Simulation summary

With PET-MAD-S 1.6 (machine-learned potential), we obtain for SnSi3 [Fmm2, no. 42] a formation energy from the elements of 0.2 eV/atom.